DFT results

At the GGA-PBEsol level, tetragonal ordered In$_{0.6}$Ga$_{0.4}$Sb (I$\bar{4}$m2, no. 119) shows a lowest optical phonon frequency at Γ (imaginary shown as negative) of 32.89 1/cm.
At the HSE06 hybrid DFT level, Hf2MoPt (P4/mmm) shows a lowest optical phonon frequency at Γ (imaginary shown as negative) of 71.81 1/cm.
According to MACE-MPA-0 (machine-learned potential), DyRu2BP (Cmcm) has a lowest optical phonon frequency at Γ (imaginary shown as negative) of 82.67 1/cm.
According to PET-OMat-S (machine-learned potential), rhombohedral Hf$_{2}$VNi$_{3}$ (R$\bar{3}$m, no. 166) has a lowest optical phonon frequency at Γ (imaginary shown as negative) of 98.63 1/cm.
According to GGA-PBEsol, MnAl2GeO6 (R3) has a lowest optical phonon frequency at Γ (imaginary shown as negative) of 158.4 1/cm.
At the DFT-LDA level, tetragonal AgAlGeSe$_{4}$ (I$\bar{4}$, no. 82) shows a lowest optical phonon frequency at Γ (imaginary shown as negative) of 52.95 1/cm.
According to HSE06 hybrid DFT, WCo2Cu (I4/mmm) has a lowest optical phonon frequency at Γ (imaginary shown as negative) of 145.6 1/cm.
At the PET-OMat-S (machine-learned potential) level, orthorhombic TiNb$_{3}$P$_{4}$ (Pmm2, no. 25) shows a lowest optical phonon frequency at Γ (imaginary shown as negative) of 82.24 1/cm.
According to MACE-MPA-0 (machine-learned potential), trigonal BaTaRhO$_{6}$ (P312, no. 149) has a lowest optical phonon frequency at Γ (imaginary shown as negative) of 65.00 1/cm.
According to r2SCAN meta-GGA, orthorhombic Ru$_{2}$Cu$_{7}$ (Immm, no. 71) has a lowest optical phonon frequency at Γ (imaginary shown as negative) of 50.72 1/cm.
At the GGA-PBEsol level, tetragonal LiAgScAlS$_{4}$ (I$\bar{4}$, no. 82) shows a lowest optical phonon frequency at Γ (imaginary shown as negative) of 55.60 1/cm, an orientationally averaged electronic relative permittivity ε$_{r}$,∞ of 5.670, a directionally averaged long-wavelength refractive index of 2.381 and a signed birefringence (n$_{ε}$ − n$_{ω}$) of 0.011.
According to PET-MAD-S 1.6 (machine-learned potential), galena (PbS) (Fm$\bar{3}$m, no. 225) (+1% biaxial strain in (110), no Poisson relaxation) has a lowest optical phonon frequency at Γ (imaginary shown as negative) of 52.87 1/cm.
At the PET-OMat-S (machine-learned potential) level, orthorhombic Pd$_{7}$Cu (Fmmm, no. 69) shows a lowest optical phonon frequency at Γ (imaginary shown as negative) of 82.87 1/cm.
At the SevenNet-l3i5 (machine-learned potential) level, Lu (P63/mmc) shows a lowest optical phonon frequency at Γ (imaginary shown as negative) of 56.39 1/cm.
According to PET-OMAD-S (machine-learned potential), monoclinic AuCu$_{2}$Al (P2$_{1}$/m, no. 11) has a lowest optical phonon frequency at Γ (imaginary shown as negative) of 66.63 1/cm.
According to rigid-ion Morse (force field), orthorhombic Ba$_{2}$SrSn$_{3}$O$_{9}$ (Cmmm, no. 65) has a lowest optical phonon frequency at Γ (imaginary shown as negative) of 87.28 1/cm.
At the HSE06+D3(BJ) level, triclinic C$_{3}$H$_{3}$N$_{3}$S$_{3}$ (P$\bar{1}$, no. 2) shows a lowest optical phonon frequency at Γ (imaginary shown as negative) of 20.83 1/cm.
At the MACE-MPA-0 (machine-learned potential) level, orthorhombic Ni$_{3}$AuCu$_{2}$Sb$_{2}$ (Amm2, no. 38) shows a lowest optical phonon frequency at Γ (imaginary shown as negative) of 58.05 1/cm.
At the BEEF-vdW level, monoclinic Cs$_{2}$BaZn$_{2}$Se$_{4}$ (C2/m, no. 12) shows a lowest optical phonon frequency at Γ (imaginary shown as negative) of 33.04 1/cm.
According to PET-OMat-S (machine-learned potential), Sr2Si3 (Cmcm) has a lowest optical phonon frequency at Γ (imaginary shown as negative) of -96.84 1/cm.
At the r2SCAN meta-GGA level, rhombohedral ordered SnS$_{0.25}$Te$_{0.75}$ (R3m, no. 160) shows a lowest optical phonon frequency at Γ (imaginary shown as negative) of 27.40 1/cm.
At the SevenNet-0 (machine-learned potential) level, CaSb2O4 (I4/mmm) shows a lowest optical phonon frequency at Γ (imaginary shown as negative) of -222.9 1/cm.
According to PET-OMAD-S (machine-learned potential), monoclinic NaHSe (Cc, no. 9) has a lowest optical phonon frequency at Γ (imaginary shown as negative) of 46.85 1/cm.
At the PET-OMat-S (machine-learned potential) level, tetragonal MgPtPd$_{2}$ (P4/mmm, no. 123) shows a lowest optical phonon frequency at Γ (imaginary shown as negative) of 117.5 1/cm.
At the PET-OMat-S (machine-learned potential) level, orthorhombic TiAu$_{6}$Al$_{6}$ (Immm, no. 71) shows a lowest optical phonon frequency at Γ (imaginary shown as negative) of -65.63 1/cm.
According to HSE06 hybrid DFT, tetragonal TmMn$_{2}$Sn$_{2}$ (I4/mmm, no. 139) (remark: doubtful: it relaxed to a cell whose proportions differ from the given one's by over 8%) has a lowest optical phonon frequency at Γ (imaginary shown as negative) of 62.39 1/cm.
At the PET-OMat-S (machine-learned potential) level, monoclinic BaSrCdLaTe$_{4}$ (P2/m, no. 10) shows a lowest optical phonon frequency at Γ (imaginary shown as negative) of 36.81 1/cm.
According to PET-OMat-S (machine-learned potential), MnAlB (C2/m) has a lowest optical phonon frequency at Γ (imaginary shown as negative) of 241.7 1/cm.
According to GGA-PBEsol, monoclinic Ba$_{2}$BiSbO$_{6}$ has a lowest optical phonon frequency at Γ (imaginary shown as negative) of 55.80 1/cm, an orientationally averaged electronic relative permittivity ε$_{r}$,∞ of 5.473 and a directionally averaged long-wavelength refractive index of 2.340.
According to r2SCAN meta-GGA, tetragonal CsO$_{2}$ ((001)-plane biaxial strain: +1.2%) has a lowest optical phonon frequency at Γ (imaginary shown as negative) of 124.5 1/cm.
At the GGA-PBEsol level, RhAu3Cu4 (I4/mmm) shows a lowest optical phonon frequency at Γ (imaginary shown as negative) of 82.02 1/cm.
According to PET-OMat-S (machine-learned potential), HfZrCN (P4mm) has a lowest optical phonon frequency at Γ (imaginary shown as negative) of 116.6 1/cm.